With DFT (LDA), we obtain for the (0 0 1) face of NaCl-type NpSe (film 11.4 angstroms in thickness) a work function of 3.3 eV.
Calculations on the (1 0 0) face of TiTaCu (P4/nmm) (film 4.8 angstroms in thickness) with DFT (r2SCAN) yield a work function of 3.6 eV.
Calculations on the (0 0 1) face of Pd4Te (P-42_1c) (film 14.4 angstroms in thickness) with DFT (PBEsol) yield a work function of 4.8 eV.
With DFT (LDA), we obtain for the (0 0 1) face of HfNi2Te3 (C2/m) (film 21.3 angstroms in thickness) a work function of 4.7 eV.
Calculations on the (100) surface of PtPd6Ag2 (C2/m) (4.1 Å film) with DFT (r2SCAN) yield a work function of 4.6 eV.
With hybrid DFT (HSE06), we obtain for the (001) surface of NbNi4 (Imma) (6.1 Å film) a work function of 4.5 eV.
Calculations on a (100) film of RuRh4Pt4 (about 8 Å thick (on the ordered crystal's own axes), with Ni for the outermost Pt) with HISS yield a work function of 4.1 eV.
Calculations on the (1 0 0) face of UAsS (P4/nmm) (film 5.7 angstroms in thickness) with DFT (PBEsol) yield a work function of 3.7 eV.
With DFT (LDA), we obtain for the (101) surface of SrNi2Ga2 (I4/mmm) (11.5 Å film) a work function of 4.3 eV.
With DFT (PBEsol), we obtain for the (1 1 0) face of ordered Mg0.5Zn0.5Sc (Fm-3m) (film 9.7 angstroms in thickness) a work function of 3.9 eV.
Calculations on the (1 0 0) face of YCoGe2 (Cmcm) (film 6.1 angstroms in thickness) with DFT (LDA) yield a work function of 4.0 eV.
With vdW-DF3-opt2, we obtain for the (1 1 0) face of Hf2ZrC3 (I4/mmm) (film 9.3 angstroms in thickness) a work function of 4.2 eV.
Calculations on a sheet of WMo2ReSe8 (Pm) (3 layers) with HSE06+D3(BJ) yield a work function of 3.9 eV.
Calculations on the (0 0 1) face of Mg4CuGa (C2/c) (film 9.5 angstroms in thickness) with r2SCAN+SOC yield a work function of 3.7 eV.
With DFT (PBEsol), we obtain for the (0001) face of Ni3AuBi8 (R-3) (film 11.2 angstroms in thickness) (remark: doubtful: the cells may differ in a second way, such as a distortion that only some of them made, so their differences needn't come from the stated change) a work function of 4.1 eV.
Calculations on the (010) surface of Sr2PdCuAs4 (Amm2) (11.0 Å film) with DFT (PBEsol) yield a work function of 3.7 eV.